First-principles data

AgPu(PO4)2 (P-1) by r²SCAN+U => average volume of silver atoms by Bader partitioning 18.9 Å3, average volume of plutonium atoms by Bader partitioning 16.3 Å3, average volume of phosphorus atoms by Bader partitioning 2.9 Å3, average volume of oxygen atoms by Bader partitioning 16.1 Å3
Y5Os2O12 (C2/m) by r2SCAN meta-GGA => average volume of yttrium atoms by Bader partitioning 12.5 Å3, average volume of osmium atoms by Bader partitioning 10.7 Å3, average volume of oxygen atoms by Bader partitioning 13.7 Å3
Ba2LaNbO6 (C2/m) by r2SCAN meta-GGA => average volume of barium atoms by Bader partitioning 23.7 Å3, average volume of lanthanum atoms by Bader partitioning 17.8 Å3, average volume of niobium atoms by Bader partitioning 8.9 Å3, average volume of oxygen atoms by Bader partitioning 14.6 Å3
Ca6Sb2AsP (P2_1/c) by r²SCAN+rVV10 => average volume of calcium atoms by Bader partitioning 16.2 Å3, average volume of antimony atoms by Bader partitioning 62.2 Å3, average volume of arsenic atoms by Bader partitioning 45.4 Å3, average volume of phosphorus atoms by Bader partitioning 42.5 Å3
CdIn6Cl8 (R-3) by r²SCAN+rVV10 => average volume of cadmium atoms by Bader partitioning 15.3 Å3, average volume of indium atoms by Bader partitioning 31.6 Å3, average volume of chlorine atoms by Bader partitioning 29.3 Å3
PmRhTeO6 (P-31c) by r2SCAN meta-GGA => average volume of promethium atoms by Bader partitioning 16.6 Å3, average volume of rhodium atoms by Bader partitioning 12.0 Å3, average volume of tellurium atoms by Bader partitioning 8.7 Å3, average volume of oxygen atoms by Bader partitioning 13.6 Å3
Sr2Pd5Au12 (R-3m) by r2SCAN meta-GGA => average volume of strontium atoms by Bader partitioning 18.3 Å3, average volume of palladium atoms by Bader partitioning 16.6 Å3, average volume of gold atoms by Bader partitioning 20.2 Å3
CaCuSi2 (Cmcm) by r2SCAN meta-GGA => average volume of calcium atoms by Bader partitioning 13.1 Å3, average volume of copper atoms by Bader partitioning 15.7 Å3, average volume of silicon atoms by Bader partitioning 20.5 Å3
SnSbSe4 (P2/m) by r²SCAN+rVV10 => average volume of tin atoms by Bader partitioning 16.7 Å3, average volume of antimony atoms by Bader partitioning 19.7 Å3, average volume of selenium atoms by Bader partitioning 30.9 Å3
CaLa2PdO6 (P2_1/c) by r2SCAN meta-GGA => average volume of calcium atoms by Bader partitioning 10.6 Å3, average volume of lanthanum atoms by Bader partitioning 18.4 Å3, average volume of palladium atoms by Bader partitioning 10.7 Å3, average volume of oxygen atoms by Bader partitioning 13.1 Å3
C12H7N2O7Pr (Cc) by r²SCAN+rVV10 => average volume of praseodymium atoms by Bader partitioning 17.2 Å3, average volume of carbon atoms by Bader partitioning 8.4 Å3, average volume of oxygen atoms by Bader partitioning 16.4 Å3, average volume of nitrogen atoms by Bader partitioning 12.1 Å3, average volume of hydrogen atoms by Bader partitioning 4.2 Å3
ZrAl3-type Pd3In by r2SCAN meta-GGA => average volume of palladium atoms by Bader partitioning 16.4 Å3, average volume of indium atoms by Bader partitioning 14.6 Å3
SnGeO3 (P2_1/c) by r²SCAN+rVV10 => average volume of tin atoms by Bader partitioning 26.9 Å3, average volume of germanium atoms by Bader partitioning 8.0 Å3, average volume of oxygen atoms by Bader partitioning 16.6 Å3
YMnPt6 (P4/mmm) by r2SCAN meta-GGA => average volume of yttrium atoms by Bader partitioning 12.0 Å3, average volume of manganese atoms by Bader partitioning 9.8 Å3, average volume of platinum atoms by Bader partitioning 17.9 Å3
MgMn2O4 (magnesium manganite) (Cc) by r²SCAN+U => average volume of magnesium atoms by Bader partitioning 4.9 Å3, average volume of manganese atoms by Bader partitioning 8.6 Å3, average volume of oxygen atoms by Bader partitioning 13.3 Å3
Sr2GdMoO6 (P2_1/c) by r²SCAN+U => average volume of strontium atoms by Bader partitioning 16.6 Å3, average volume of gadolinium atoms by Bader partitioning 14.1 Å3, average volume of molybdenum atoms by Bader partitioning 9.3 Å3, average volume of oxygen atoms by Bader partitioning 14.2 Å3
Sc4Rh5Zn (P4/mmm) by r2SCAN meta-GGA => average volume of scandium atoms by Bader partitioning 9.9 Å3, average volume of rhodium atoms by Bader partitioning 21.4 Å3, average volume of zinc atoms by Bader partitioning 11.8 Å3
NaGaTe2 (I4/mcm) by r²SCAN+rVV10 => average volume of sodium atoms by Bader partitioning 10.8 Å3, average volume of gallium atoms by Bader partitioning 16.6 Å3, average volume of tellurium atoms by Bader partitioning 42.9 Å3
Sr3ScZr2As6 (C2/m) by r²SCAN+rVV10 => average volume of strontium atoms by Bader partitioning 19.0 Å3, average volume of scandium atoms by Bader partitioning 11.5 Å3, average volume of zirconium atoms by Bader partitioning 14.7 Å3, average volume of arsenic atoms by Bader partitioning 33.4 Å3
MgTiPdPt (F-43m) by r2SCAN meta-GGA => average volume of magnesium atoms by Bader partitioning 5.1 Å3, average volume of titanium atoms by Bader partitioning 9.8 Å3, average volume of palladium atoms by Bader partitioning 21.2 Å3, average volume of platinum atoms by Bader partitioning 26.1 Å3
SrPd5P3 (Cmcm) by r2SCAN meta-GGA => average volume of strontium atoms by Bader partitioning 18.7 Å3, average volume of palladium atoms by Bader partitioning 16.9 Å3, average volume of phosphorus atoms by Bader partitioning 16.5 Å3
WFeCo2 (P4/mmm) by r2SCAN meta-GGA => average volume of tungsten atoms by Bader partitioning 13.6 Å3, average volume of iron atoms by Bader partitioning 10.5 Å3, average volume of cobalt atoms by Bader partitioning 11.2 Å3
Bi5Al3Cl12 (R-3c) by r²SCAN+rVV10 => average volume of bismuth atoms by Bader partitioning 34.1 Å3, average volume of aluminum atoms by Bader partitioning 4.5 Å3, average volume of chlorine atoms by Bader partitioning 32.6 Å3
Zr4GeN2 (Cmcm) by r2SCAN meta-GGA => average volume of zirconium atoms by Bader partitioning 14.6 Å3, average volume of germanium atoms by Bader partitioning 24.6 Å3, average volume of nitrogen atoms by Bader partitioning 13.1 Å3
V2WCr (P4/mmm) by r2SCAN meta-GGA => average volume of vanadium atoms by Bader partitioning 10.9 Å3, average volume of tungsten atoms by Bader partitioning 18.9 Å3, average volume of chromium atoms by Bader partitioning 13.9 Å3
Tl2AsF5 (Cmcm) by r²SCAN+rVV10 => average volume of thallium atoms by Bader partitioning 26.5 Å3, average volume of arsenic atoms by Bader partitioning 14.2 Å3, average volume of fluorine atoms by Bader partitioning 13.8 Å3
RbK2PuO5 (Immm) by r²SCAN+U => average volume of rubidium atoms by Bader partitioning 26.5 Å3, average volume of potassium atoms by Bader partitioning 20.0 Å3, average volume of plutonium atoms by Bader partitioning 12.8 Å3, average volume of oxygen atoms by Bader partitioning 16.6 Å3
AlMo4Se8 (F-43m) by r2SCAN meta-GGA => average volume of aluminum atoms by Bader partitioning 6.5 Å3, average volume of molybdenum atoms by Bader partitioning 14.2 Å3, average volume of selenium atoms by Bader partitioning 25.7 Å3
BaPtIn6 (P4/mmm) by r2SCAN meta-GGA => average volume of barium atoms by Bader partitioning 29.1 Å3, average volume of platinum atoms by Bader partitioning 26.6 Å3, average volume of indium atoms by Bader partitioning 26.1 Å3
WFeRhIr (I-4m2) by r2SCAN meta-GGA => average volume of tungsten atoms by Bader partitioning 13.3 Å3, average volume of iron atoms by Bader partitioning 10.2 Å3, average volume of rhodium atoms by Bader partitioning 14.8 Å3, average volume of iridium atoms by Bader partitioning 17.4 Å3
Pt3GeBi2 (Cmcm) by r2SCAN meta-GGA => average volume of platinum atoms by Bader partitioning 21.2 Å3, average volume of germanium atoms by Bader partitioning 14.5 Å3, average volume of bismuth atoms by Bader partitioning 23.3 Å3
Rb2HgTe2 (Ibam) by r²SCAN+rVV10 => average volume of rubidium atoms by Bader partitioning 31.4 Å3, average volume of mercury atoms by Bader partitioning 26.1 Å3, average volume of tellurium atoms by Bader partitioning 56.6 Å3